DFT results

Sr2CoWS6 in Fm-3m, at 8 GPa
functional: rVV10
magnetic moment: 0.09 μB/atom

Fe1 I2, 2D sheet, in-plane strain: -2.4%, biaxial
functional: DFT (PBE)
magnetic moment: 1.33 μB/atom

C14 NbFe2, (0001) in-plane biaxial strain of -4.5%, no out-of-plane cell relaxation
functional: DFT-LDA
magnetic moment: 0.13 μB/atom

rhombohedral Cr2 La1 O6 Y1 in R3, no. 146, at 2.5 GPa
functional: PBE0
magnetic moment: 0.00 μB/atom